Computed values

ωB97M-V//r2SCAN+rVV10 predicts that the reaction O-H* + SiMe2(NMe2)2 → O-SiMe2(NMe2)* + HNMe2 (SiMe2(NMe2)2 = bis(dimethylamino)dimethylsilane) on hydroxylated m-ZrO2(-111) surface (4.5 bridging OH/nm²) (1.33 nm² cell) (remark: r2SCAN+rVV10 missed its lab check on barriers) has an apparent barrier (transition state vs. separated reactants) of -0.59 eV.

optB88-vdW//r2SCAN+rVV10 predicts that the reaction Mo(PhEt)2 → Mo(PhEt)* + PhEt* (Mo(PhEt)2 = bis(ethylbenzene)molybdenum) on bare (100) face of TiN (1.16 nm² cell) (remark: r2SCAN+rVV10 missed its lab check on barriers; a structure isn't fully relaxed; from a constrained structure, not a true saddle) has an apparent barrier (transition state vs. separated reactants) of -0.16 eV.

r2SCAN+rVV10 predicts that the reaction HfCl4 → HfCl3* + Cl* at a full inhibitor layer of aniline (bound by aniline → C6H6N* + ½ H2; 1.9 per nm²) on bare Ru(0001) surface (1.57 nm² cell) (remark: not checked against measurements) has an apparent barrier (transition state vs. separated reactants) of -3.33 eV, a ΔE‡ (from the adsorbed state) of 0.00 eV, a shift of the transition-state energy by the inhibitor, inhibited less uninhibited surface, each at its best site of -0.51 eV and a reaction energy before product desorption, relative to the separated reactants of -3.59 eV.

rev-vdW-DF2//r2SCAN+rVV10 predicts that the reaction Mo(C6H6)2 → Mo(C6H6)* + C6H6 at a full inhibitor layer of aniline (bound by aniline + OH* → C6H6N* + H2O; 4.5 per nm²), less one molecule per cell, on a-Al2O3 (7.2 OH/nm²) (1.11 nm² cell) (remark: not checked against measurements; a structure isn't fully relaxed; from a constrained structure, not a true saddle; one patch of a glass that a learned potential made; the constraint may raise the top; the slab has a lower form) has an apparent barrier (transition state vs. separated reactants) of 4.56 eV and a shift of the transition-state energy by the inhibitor, inhibited less uninhibited surface, each at its best site of 3.49 eV.

optB88-vdW//r2SCAN+rVV10 predicts that the reaction [C5H4N]* + Mo(CO)6 → [C5H4N]Mo(CO)5* + CO at a full inhibitor layer of pyridine (bound by pyridine → C5H4N* + ½ H2; 4.7 per nm²), less one molecule per cell, on bare W(110) surface (1.48 nm² cell) (remark: not checked against measurements; from a constrained structure, not a true saddle; other bonds change too; the top may be a constrained point on the way into the layer) has an apparent barrier (transition state vs. separated reactants) of 0.86 eV.

PBE0-D3(BJ) on r2SCAN+rVV10 geometries gives the reaction Si-O + H2O → Si-OH + H-O of one molecule with one Si-O bond in amorphous Si4O5N2 (at one 1.64 Å bond picked for a low transition state, with the attacked Si bonded to 3 O and 1 N, and the leaving O to 2 Si at an angle of 94° to the bond) (remark: barely checked against measurements; a learned potential made the glass; probably about 0.2 eV too low, to judge by coupled cluster on molecules) a barrier height ΔE‡ relative to the infinitely separated molecule and glass of 0.32 eV and an E_act with respect to the molecule's most favorable state next to the bond of 0.84 eV.

optB88-vdW//r2SCAN+rVV10 gives the reaction Ta(NMe2)5 → Ta(NMe2)4* + NMe2* (Ta(NMe2)5 = pentakis(dimethylamido)tantalum) at a full inhibitor layer of butanethiol (bound by BuSH → C4H9S* + ½ H2; 6.1 per nm²) on bare Cu(111) surface (1.48 nm² cell) (remark: not checked against measurements; a higher saddle may lie on the way; a surface atom is drawn up, over an unknown barrier; from a constrained structure, not a true saddle) an apparent barrier (transition state vs. separated reactants) of 2.24 eV, a ΔE‡ (from the adsorbed state) of 2.97 eV and a shift of the transition-state energy by the inhibitor, inhibited less uninhibited surface, each at its best site of 2.17 eV.

rev-vdW-DF2//r2SCAN+rVV10 gives the reaction O-H* + HfCp(NMe2)3 → O-Hf(C5H5)(NMe2)2* + HNMe2 (HfCp(NMe2)3 = (cyclopentadienyl)tris(dimethylamido)hafnium) at a full inhibitor layer of trimethoxy(propyl)silane (bound by Si(nPr)(OMe)3 + H* → SiC5H13O2* + CH4O; 2.5 per nm²), less one molecule per cell, on a-HfO2 (6.7 OH/nm²) (1.19 nm² cell) (remark: not checked against measurements; one patch of a glass that a learned potential made) an apparent barrier (transition state vs. separated reactants) of 0.68 eV, a ΔE‡ (from the adsorbed state) of 1.61 eV, a shift of the transition-state energy by the inhibitor, inhibited less uninhibited surface, each at its best site of 2.09 eV, a reaction energy before product desorption, relative to the separated reactants of -0.04 eV and an overall energy change of reaction from isolated reactants to isolated products of -0.18 eV.

rev-vdW-DF2 on r2SCAN+rVV10 geometries predicts that the reaction La-O + NH3 → La-NH2 + H-O of one molecule with one La-O bond in amorphous phase of LaAlO3 (at one 2.37 Å bond picked for a low product, with the attacked La bonded to 6 O, and the leaving O to 4 La at angles of 96°, 115° and 138° to the bond) (remark: barely checked against measurements; a learned potential made the glass; other bonds change too; probably about 0.2 eV too low, to judge by coupled cluster on molecules; the search is unsure in glasses with a metal; the attacked bond doesn't fully break) has a barrier height ΔE‡ relative to the infinitely separated molecule and glass of 1.07 eV.

HSE06-D3(BJ)//r2SCAN+rVV10 predicts that the reaction O-H* + WF6 → O-WF5* + HF at a full inhibitor layer of acetic acid (bound by AcOH + OH* → C2H3O2* + H2O; 3.4 per nm²), less one molecule per cell, on amorphous SiO2 with 4.1 OH per nm² (1.45 nm² cell) (remark: not checked against measurements; one patch of a glass that a learned potential made; the slab has a lower form) has an apparent barrier (transition state vs. separated reactants) of 0.54 eV, a ΔE‡ (from the adsorbed state) of 0.96 eV, a shift of the transition-state energy by the inhibitor, inhibited less uninhibited surface, each at its best site of 0.45 eV, a reaction energy before product desorption, relative to the separated reactants of -0.61 eV and an overall energy change of reaction from isolated reactants to isolated products of -0.20 eV.

optB88-vdW//r2SCAN+rVV10 predicts that the reaction O-H* + Hf(NMe2)4 → O-Hf(NMe2)3* + HNMe2 (Hf(NMe2)4 = tetrakis(dimethylamido)hafnium) at a full inhibitor layer of acetylacetone (enol) (bound by Hacac + OH* → C5H7O2* + H2O; 3.1 per nm²) on a-Ta2O5 (4.7 OH/nm²) (1.27 nm² cell) (remark: not checked against measurements; from a constrained structure, not a true saddle; one patch of a glass that a learned potential made; the slab has a lower form) has an apparent barrier (transition state vs. separated reactants) of -0.64 eV and a ΔE‡ (from the adsorbed state) of 0.48 eV.

PBE0-D3(BJ) on r2SCAN+rVV10 geometries gives the reaction Si-O + HBr → Si-Br + H-O of one molecule with one Si-O bond in carbon-doped oxide (SiCOH) with two CH3 for every three Si (amorphous Si27C18O45H54 model) (at one 1.63 Å bond picked for a low transition state, with the attacked Si bonded to 3 O and 1 C, and the leaving O to 2 Si at an angle of 140° to the bond) (remark: barely checked against measurements; the glass is a bond-switching model; probably about 0.2 eV too low, to judge by coupled cluster on molecules) a barrier height ΔE‡ relative to the infinitely separated molecule and glass of 0.79 eV and an E_act with respect to the molecule's most favorable state next to the bond of 1.17 eV.

ωB97M-V//r2SCAN+rVV10 gives the reaction [C6H5S]* + HfCp(NMe2)3 → NMe2* + [C6H5S]Hf(C5H5)(NMe2)2 (HfCp(NMe2)3 = (cyclopentadienyl)tris(dimethylamido)hafnium) at a full inhibitor layer of benzenethiol (bound by PhSH + NH2* → C6H5S* + NH3; 3.4 per nm²), less one molecule per cell, on amorphous Si3N4 with 4.3 NH2 and 4.3 NH per nm² (1.16 nm² cell) (remark: not checked against measurements; from a constrained structure, not a true saddle; its edge-sharing tetrahedra may be unusually reactive; one patch of a glass that a learned potential made; the slab has a lower form) an apparent barrier (transition state vs. separated reactants) of 3.05 eV and a ΔE‡ (from the adsorbed state) of 4.04 eV.

r2SCAN+rVV10 gives the reaction Ti-O + NH3 → Ti-NH2 + H-O of one molecule with one Ti-O bond in amorphous TiO2 (at one 1.78 Å bond picked for a low transition state, with the attacked Ti bonded to 5 O, and the leaving O to 2 Ti at an angle of 131° to the bond) (remark: barely checked against measurements; a learned potential made the glass; other bonds change too; probably about 0.2 eV too low, to judge by coupled cluster on molecules; the search is unsure in glasses with a metal; the attacked bond doesn't fully break) a barrier height ΔE‡ relative to the infinitely separated molecule and glass of 0.48 eV and an E_act with respect to the molecule's most favorable state next to the bond of 1.07 eV.

r2SCAN on r2SCAN+rVV10 geometries predicts that the reaction Zr-O + H2O → Zr-OH + H-O of one molecule with one Zr-O bond in amorphous phase of Zr2Al2O7 (at one 2.28 Å bond picked as typical, with the attacked Zr bonded to 8 O, and the leaving O to 2 Al and 2 Zr at angles of 99°, 102° and 135° to the bond) (remark: barely checked against measurements; a learned potential made the glass; other bonds change too; probably about 0.2 eV too low, to judge by coupled cluster on molecules; the search is unsure in glasses with a metal; the highest of 2 saddles; the attacked bond doesn't fully break; a higher saddle may lie on the way) has a barrier height ΔE‡ relative to the infinitely separated molecule and glass of 2.35 eV and an E_act with respect to the molecule's most favorable state next to the bond of 0.27 eV.

r2SCAN on r2SCAN+rVV10 geometries predicts that the reaction Si-C + NH3 → Si-NH2 + H-C of one molecule with one Si-C bond in amorphous SiCN:H dielectric whose H atomic fraction is 21% (represented by Si46N32C26H28) (at one 1.92 Å bond picked for a low transition state, with the attacked Si bonded to 1 H, 1 N and 2 C, and the leaving C to 1 H and 3 Si at angles of 97°, 112° and 133° to the bond) (remark: barely checked against measurements; the glass is a bond-switching model; this glass's gap and easiest reactions may be those of defects; probably about 0.2 eV too low, to judge by coupled cluster on molecules) has a barrier height ΔE‡ relative to the infinitely separated molecule and glass of 0.87 eV and an E_act with respect to the molecule's most favorable state next to the bond of 1.06 eV.

rev-vdW-DF2 on r2SCAN+rVV10 geometries predicts that the reaction Si-H + NH3 → Si-NH2 + H2 of one molecule with one Si-H bond in hydrogenated amorphous silicon-carbon alloy (a-SiC:H) with 42 at.% H (model composition Si40C44H60) (at one 1.48 Å bond picked as typical, with the attacked Si bonded to 1 H, 1 C and 2 Si, and the leaving H to 1 Si) (remark: barely checked against measurements; the glass is a bond-switching model; probably about 0.2 eV too low, to judge by coupled cluster on molecules; a higher saddle may lie on the way) has a barrier height ΔE‡ relative to the infinitely separated molecule and glass of 2.25 eV and an E_act with respect to the molecule's most favorable state next to the bond of 2.38 eV.

rev-vdW-DF2//r2SCAN+rVV10 gives the reaction Mo(NMe2)4 → Mo(NMe2)3* + NMe2* (Mo(NMe2)4 = tetrakis(dimethylamido)molybdenum) on bare Mo(110) surface (1.12 nm² cell) (remark: r2SCAN+rVV10 missed its lab check on barriers; a higher saddle may lie on the way; other bonds change too) an apparent barrier (transition state vs. separated reactants) of -3.85 eV.

optB88-vdW//r2SCAN+rVV10 predicts that the reaction O-H* + Ru(EtCp)2 → O-Ru(EtCp)* + EtCpH (Ru(EtCp)2 = bis(ethylcyclopentadienyl)ruthenium) at a full inhibitor layer of bis(dimethylamino)dimethylsilane (bound by SiMe2(NMe2)2 + 2 H* → SiC4H13N* + C2H7N; 2.0 per nm²), less one molecule per cell, on amorphous WO3 with an OH density of 4.1 nm⁻², as a model of native W oxide (1.46 nm² cell) (remark: not checked against measurements; from a constrained structure, not a true saddle; one patch of a glass that a learned potential made) has an apparent barrier (transition state vs. separated reactants) of 0.47 eV, a ΔE‡ (from the adsorbed state) of 1.87 eV and a shift of the transition-state energy by the inhibitor, inhibited less uninhibited surface, each at its best site of 0.86 eV.

optB88-vdW//r2SCAN+rVV10 predicts that the reaction MoO2Cl2 → MoO2Cl* + Cl* at a full inhibitor layer of (dimethylamino)trimethylsilane (bound by SiMe3(NMe2) → SiC5H14N* + ½ H2; 2.0 per nm²) on bare Co(0001) surface (1.47 nm² cell) (remark: not checked against measurements; from a constrained structure, not a true saddle) has an apparent barrier (transition state vs. separated reactants) of -2.47 eV and a ΔE‡ (from the adsorbed state) of 0.02 eV.

rev-vdW-DF2//r2SCAN+rVV10 predicts that the reaction O-H* + TiCl4 → O-TiCl3* + HCl on Cu2O(100) with a bridging OH density of 5.6 nm⁻², as a model of the native oxide on Cu (1.43 nm² cell) (remark: r2SCAN+rVV10 missed its lab check on barriers) has an apparent barrier (transition state vs. separated reactants) of -0.41 eV.

r2SCAN+rVV10 gives the reaction Si-O + H2O → Si-OH + H-O of one molecule with one Si-O bond in non-crystalline SiOCN with 11 atom % H (represented by Si40O40N18C10H14) (at one 1.62 Å bond picked as typical, with the attacked Si bonded to 3 O and 1 N, and the leaving O to 2 Si at an angle of 120° to the bond) (remark: barely checked against measurements; the glass is a bond-switching model; probably about 0.2 eV too low, to judge by coupled cluster on molecules; the attacked bond doesn't fully break) a barrier height ΔE‡ relative to the infinitely separated molecule and glass of 1.61 eV and an E_act with respect to the molecule's most favorable state next to the bond of 2.26 eV.

rev-vdW-DF2//r2SCAN+rVV10 gives the reaction Ru(tmm)(CO)3 → Ru(CO)3* + tmm* (Ru(tmm)(CO)3 = tricarbonyl(trimethylenemethane)ruthenium) at a full inhibitor layer of butanethiol (bound by BuSH → C4H9S* + H*; 5.1 per nm²), less one molecule per cell, on bare TiSi2(001) in the C54 phase (1.57 nm² cell) (remark: not checked against measurements; from a constrained structure, not a true saddle; the slab has a lower form) an apparent barrier (transition state vs. separated reactants) of 3.30 eV, a ΔE‡ (from the adsorbed state) of 3.66 eV and a shift of the transition-state energy by the inhibitor, inhibited less uninhibited surface, each at its best site of 5.76 eV.